DFT results

Within DFT-r2SCAN, HgCrTeO₆ (C2/c) is found to have a shear modulus μ of 37 GPa and a Young's modulus E of 94 GPa.